Calculations on a vacant O site at the 180° domain wall lying in the (010) plane of the polar o-phase (Pca2₁) of Hf₀.₅Zr₀.₅O₂ (with the tetragonal pattern kept and the polar layers in register, cations ordered in planes that alternate along c, at -1% biaxial strain across the polar axis, charge 0, defect at (0.25, 0.75, 0.25) of the non-polar parent's cell, 3-fold O site, one defect per 53 Å² of wall, wall moving with oxygen staying in its cation tetrahedron) with HSE06 on r2SCAN+rVV10 geometries (remark: not checked against measurements; the wall slides freely from some places) yield an Ea for domain-wall motion past the defect (overall, easy direction) of 0.218 eV and an overall energy barrier for the domain wall to pass the defect, harder direction of 0.224 eV.
With r2SCAN, we obtain for an O atom (bonded to 2 Ga and 2 Zn; 3.67 Å from the defect) at an O vacancy (charge 0; the missing O was bonded to 3 Ga and 1 Zn; nearest metals Ga at 1.4 Å, Ga at 1.8 Å, Ga at 2.4 Å, Zn at 2.5 Å and Ga at 3.7 Å) in a-InGaZnO (In:Ga:Zn = 1:4:1) (remark: not checked against measurements; a learned potential made the glass; with the core hole its sign may differ) an initial-state O 1s binding energy relative to the average for oxygen in the defect-free film of 0.55 eV and an initial-state O 1s core-level binding energy shift relative to the same atom in the defect-free structure of 0.02 eV.
With RPBE//rev-vdW-DF2, we obtain for the elementary step Si₃H₈* → SiH₃SiH₂SiH₂* + H* on the Co/Si-terminated CoSi(100) surface precovered by 0.6 iPr-dad nm⁻² (1.56 nm² cell, iPr-dad: 1,4-diisopropyl-1,4-diazabutadiene) (remark: an adsorbate has partly split; an adsorbed state may be short-lived; it may split as it lands) a transition-state energy relative to the adsorbed reactant of 0.06 eV.
With r2SCAN on r2SCAN+rVV10 geometries, we obtain for intact adsorbed Sn(NMe2)4 on clean NiSi(010) slab (Miller indices referred to the Pnma cell with b shortest) (surface coverage 0.44 nm⁻²) (remark: the thin slab distorts; the surface is metastable, as it has a lower form; at best metastable, as a reacted form is lower) a work function after adsorption of 4.40 eV.
With PBEsol on r2SCAN geometries, we obtain for vacancy-assisted Nb migration in MoN (Pnma) (on the Mo site, paired with a V_Mo, axes b < c < a) (remark: not checked against measurements; the perfect host can distort, which makes this less sure) a solute–vacancy binding energy (positive = attractive) of 0.16 eV.
With r2SCAN+rVV10, we obtain for the reaction Si-H + HBr → Si-Br + H2 of one molecule with one Si-H bond in non-crystalline SiCN hydrogenated to 21 at.% H (cell formula Si₄₆N₃₂C₂₆H₂₈) (at one 1.49 Å bond picked as typical, with the attacked Si bonded to 1 H, 1 N and 2 C, and the leaving H to 1 Si, at the transition state) (remark: the glass is a bond-switching model) an imaginary normal-mode frequency with the remainder of the glass matrix immobilized of 392 1/cm, a d(Si–H) between the attacked and leaving atoms of 1.63 Å, an internuclear distance r between the attacked silicon and the bromine of the attacking molecule of 2.87 Å, a r(Br_mol···H_transferred) of 1.72 Å and a separation between the leaving and transferred hydrogen atoms of 0.94 Å.
With PBEsol on HSE06 geometries, we obtain for the point defect Co_Hf in hafnon (HfSiO₄) (charge 0, spin 5/2, about Cs symmetry, nucleus: O with 1 Si at 1.63 Å, 1 Co at 1.98 Å and 1 Hf at 2.23 Å, 1.98 Å from the atom with the most spin) a ¹⁷O isotropic hyperfine coupling constant of -15.6 MHz, an anisotropic part b of the ¹⁷O hyperfine interaction (A∥ = a_iso + 2b) of -2.22 MHz and a net unpaired spin inside the atomic Voronoi polyhedron of 0.169 electrons.
Calculations on GaSb (F-43m) ([110] compression with full transverse and shear relaxation) with r2SCAN yield a σ_true (compression positive) at compressive strain ε = 0.8% of 0.72 GPa, a σ_true (compression positive) at compressive strain ε = 2% of 1.89 GPa, a σ_true (compression positive) at compressive strain ε = 4% of 3.99 GPa, a σ_true (compression positive) at compressive strain ε = 6% of 6.26 GPa, a σ_true (compression positive) at compressive strain ε = 8% of 8.68 GPa and a σ_true (compression positive) at compressive strain ε = 10% of 11.3 GPa.
Calculations on an O atom (bonded to 3 In; 2.62 Å from the defect) at interstitial H (charge -1; as H on metal; nearest metals In at 1.7 Å, In at 2.0 Å, In at 3.1 Å, In at 3.5 Å and Ga at 3.7 Å) in a-InGaZnO (In:Ga:Zn = 10:1:1) with r2SCAN (remark: such values missed their lab check; a learned potential made the glass; usually not the lowest form at this charge) yield a ¹⁷O quadrupolar coupling constant C_Q of 3.38 MHz and a quadrupolar asymmetry parameter ηQ of 0.34.
With PBEsol on HSE06 geometries, we obtain for the point defect Ru_Ti in rutile TiO₂ (P4₂/mnm) (charge +2, spin 1, about C2 symmetry, nucleus: Ru with 6 O at 1.80 to 2.07 Å, part of the defect and with the most spin) (remark: not checked against measurements) a ¹⁰¹Ru nuclear quadrupole coupling constant e²qQ/h of 131 MHz.
With HISS, we obtain for an interstitial O₂ in amorphous InGaZnO_x (In:Ga:Zn = 2:1:1) (remark: a learned potential made the glass; not checked against measurements; only 4 of 8 sites gave a value; it may sooner change its charge at most sites; a lower hop is often missed; one hop doesn't show how mobile it is; the sites that gave a value needn't be typical) a standard deviation σ over sites neighbouring voids of the smallest energy barrier for O₂ to reach another site in one jump in the 0 charge state of 0.91 eV.
Calculations on gaseous GeBr2I2 (name: dibromodiiodogermane) with binary-encounter-Bethe (BEB) theory on G0W0 levels//ωB97X-D3(BJ) (remark: not checked against measurements) yield a total electron-impact ionization cross section Q_ion(12 eV) of 1.74 Å², a total electron-impact ionization cross section Q_ion(15 eV) of 5.96 Å², a total electron-impact ionization cross section Q_ion(20 eV) of 11.8 Å², a total electron-impact ionization cross section Q_ion(30 eV) of 18.6 Å², a total electron-impact ionization cross section Q_ion(50 eV) of 22.4 Å² and a total electron-impact ionization cross section Q_ion(70 eV) of 22.2 Å².
Calculations on the surface reaction HCOOH_ads → HCOO_ads + H_ads on Mo(110) with 5.3 × 10¹⁴ cm⁻² of preadsorbed I (surface cell area 1.12 nm²) with harmonic transition-state theory on optB88-vdW//rev-vdW-DF2 (remark: the same calculation in rev-vdW-DF2 missed its lab check on clean surfaces' barriers; the layer rearranges into a higher form than its reference, and a lower one may exist; any barrier to entering the layer is left out) yield a log10(sr) at 300 °C, with sr the reactive sticking coefficient without blocking by the layer of 0.0.
With HSE06 ΔSCF on r2SCAN geometries, we obtain for an O atom (neighbours Ga at 1.85 Å (which has 4 O), Ga at 1.88 Å (5 O), Ga at 1.93 Å (4 O); 2.61 Å from the defect) at an O vacancy (charge 0; the missing O was bonded to 2 Ga and 1 Zn; nearest metals Ga at 1.4 Å, Zn at 1.7 Å, Ga at 1.8 Å, Zn at 3.3 Å and Ga at 3.5 Å) in non-crystalline Ga-Zn oxide of metal composition Ga:Zn = 2:1 (remark: not checked against measurements; a learned potential made the glass) an O 1s BE shift vs. mean O BE of the defect-free film of 0.04 eV.
Calculations on a free-standing 0.7 nm thick (01-11) film of Ta2N (P-3m1) (9 atomic layers, both faces Ta-terminated and cut 0.18 Å above the next N layer) with r2SCAN (remark: not checked against measurements) yield an E − E_bulk per atom at 0 K of 0.450 eV/atom and an excess energy per unit nominal surface area at 0 K of 1.89 J m⁻².
Calculations on gaseous MoH2(EtCp)Cl with ωB97X-D3(BJ) yield a permanent dipole moment of 3.87 D.
With r2SCAN-D4//rev-vdW-DF2, we obtain for solid Fe(C14H14O2) (C14H14O2 has SMILES c1cc2[c-](c1)COCc1ccc[c-]1COC2) (molecular solid, space group: P21/c, formula units per primitive cell: 8) (remark: the same calculation in rev-vdW-DF2 missed its lab check on differences between like compounds) a static energy of sublimation ΔE_sub, phonons and molecular vibrations excluded of 100.6 kJ mol⁻¹, a subl. enthalpy (298 K, ΔE_static − 2RT approximation) of 95.6 kJ mol⁻¹ and a static sublimation energy (D4 dispersion term only) of 62.4 kJ mol⁻¹.
With HSE06, we obtain for the Hᵢ-Y_Zr complex in ordered Hf₀.₅Zr₀.₅O₂ (Pc) (polar orthorhombic phase, Hf and Zr in alternate (001) planes, charge +1, spin 1/2, about C1 symmetry, nucleus: Zr with 7 O at 2.07 to 2.20 Å and 1 H at 2.43 Å, 3.2 Å from the atom with the most spin) (remark: a lower, rearranged state exists) a ⁹¹Zr quadrupole coupling constant CQ of 11.4 MHz, an electric field gradient asymmetry parameter of 0.12, a net unpaired spin inside the atomic Voronoi polyhedron of -0.005 electrons, a l = 0 projected spin population in the atom's PAW sphere of -0.001 electrons and an integrated d spin density inside the atomic PAW sphere of -0.004 electrons.
With HSE06, we obtain for the Zn_Ga-Si_Ga complex in β-Ga₂O₃ (charge +1, spin 1/2, on the Ga site with 4 O at a mean 1.84 Å and the Ga site with 4 O at a mean 1.84 Å, about C1 symmetry, nucleus: Ga with 4 O at 1.82 to 1.87 Å, 3.25 Å from the atom with the most spin) a net unpaired spin inside the atomic Voronoi polyhedron of -0.003 electrons, a l = 0 projected spin population in the atom's PAW sphere of -0.001 electrons, a p-orbital spin population in the atom's PAW sphere of -0.003 electrons and an integrated d spin density inside the atomic PAW sphere of 0.001 electrons.
With r2SCAN on r2SCAN+rVV10 geometries, we obtain for the adsorbed product of the step WF5* → WF4* + F* (earlier: WF6 dissociates at its bond to F) on bare (0001)-oriented β-Si₃N₄ surface (surface coverage 0.67 nm⁻²) (remark: the surface is metastable, as it has a lower form; the product may have lower forms) a vacuum-level shift upon adsorption (vs. the adsorbate-free surface) of 0.72 eV.
Calculations on an ordered monolayer of the carboxylic acid C7H5F9O2 (R-COOH → RCOO* + H*, R = 1H,1H,2H,2H-perfluorohexyl, H* on a surface anion) on unmodified WO₃(001) in the monoclinic phase (1.84 molecules/nm², 1 per cell) with optB88-vdW on rev-vdW-DF2 geometries (remark: not checked against measurements; protons moved, so the layer isn't quite the equation's product) yield an average reaction energy per adsorbate (uncoated surface and gas as reference, negative = favourable) of -2.04 eV.
With r2SCAN on HSE06 geometries, we obtain for the Li_Ga-Fe_Ga complex in hexagonal GaN (charge -2, spin 5/2, about Cs symmetry, nucleus: N with 3 Ga at 1.93 to 1.94 Å and 1 Fe at 2.02 Å, 2.02 Å from the atom with the most spin) (remark: in a test radical the isotropic part was over 25% off the all-electron value) a ¹⁴N isotropic hyperfine coupling constant of 7.37 MHz and a dipolar hyperfine coupling T of ¹⁴N (A∥ = A_iso + 2T) of 1.06 MHz.
With PBEsol, we obtain for the Co(11-20) surface (P6₃/mmc) (slab thickness 16.0 Å, relaxed 1×1 surface cell, interlayer spacing at the cut 1.23 Å, Co at a depth of 2.37 Å from the outermost atom) an outward displacement from the ideal bulk position of 0.00 Å, a lateral atomic relaxation from the bulk-truncated position of 0.00 Å, a Bader charge of 0.02 e, a nearest-neighbor Co-Co distance of 2.367 Å and a local magnetic moment of 1.67 μ_B.
With HISS, we obtain for an O vacancy holding one H in amorphous In-Nb oxide (In:Nb = 5:1) (6 sampled sites that can trap electrons, Fermi level at the conduction band minimum) (remark: a learned potential made the glass; not checked against measurements; single trapped electrons weren't searched, and may be lower in hybrids) a percentage of sites with q = +1 as the lowest-energy charge state of 100 %.